Simulation summary

According to HISS, C1 Ge3 Pb2 Si2 in Cm, No. 8 has a computed band gap of 0.00 eV.
According to BEEF-vdW, Pd1 Ru1 Sc2 in P4/mmm, No. 123 (keeping the Sc2RuNi lattice) (remark: doubtful) has a mean Fermi velocity of 4.772 10⁵ m/s.
According to LDA, Ba2 Bi2 O2 Se3 in C2/m, No. 12 (remark: doubtful) has a hole mass (harmonic mean over directions) of 0.466 m_e.
According to HSE06, Co4 Mo1 Ti5 in P4/mmm, No. 123 ((110) biaxial strain, ε = +1.5%) has a density of states within about 0.2 eV of the Fermi level of 0.676 states/eV per atom, an energy relative to the unstrained cell of 5.097 meV/atom and a mean in-plane stress, positive in tension of 4.040 GPa.
According to HSE06, C2 N2 V1 Zr3 in R-3m, No. 166 (remark: not the ground state; doubtful: it includes the strain energy of another functional's geometry) has a formation energy of -1.16 eV/atom.
At the optB88-vdW level, C2 In1 P1 Ta4 in P-6m2, No. 187 shows a volume of 14.8 Å³/atom.
At the r2SCAN+D3(BJ) level, beta-SeO2 ((001) biaxial strain, ε = -1.6%) (remark: without LO-TO splitting) shows a highest zone-center phonon frequency of 930 cm-1.
According to EAM (force field), Fe5 W1 in P-62m, No. 189 has a lowest optical phonon at the zone centre (negative if imaginary) of 73.18 cm⁻¹.
According to r2SCAN, Cd1 Te4 Zn3 in Amm2, No. 38 has a computed smallest direct gap of 1.570 eV.
According to r2SCAN, Ca1 La2 Zn3 in P4/mmm, No. 123 (remark: without LO-TO splitting) has a highest zone-center phonon frequency of 164 cm-1.
According to AM05, Mg3 Os1 Sc2 in P4/mmm, No. 123 has a volume of 20.6 Å³/atom.
At the mBEEF level, Ag1 Al2 Cu2 in Cm, No. 8 shows a volume of 13.7 Å³/atom.
According to WC, Ga4PAs2Sb in P-4m2 has a formation energy of -0.26 eV/atom.
According to PBEsol, Al1 Re1 Si1 in P4/nmm, No. 129 has a formation energy of -0.52 eV/atom.
At the r2SCAN level, In1 S1 Ti2 in R3m, No. 160 shows a volume of 17.7 Å³/atom.
According to r2SCAN, Ga1 Hf1 Pd1 in P-6m2, No. 187 has a density of states within about 0.4 eV of the Fermi level of 0.644 states/eV per atom and a highest zone-centre vibration of the computed cell of 236.6 cm⁻¹.